At the r2SCAN+rVV10 level, the (2-1-12) facet of PdNb2Te6 (No. 162) (remark: perhaps lowered by a distortion) shows a specific surface energy of 0.3 J m⁻².
According to r2SCAN meta-GGA, Nd5Se4 (No. 166) has an E_f of -1.8 eV/atom.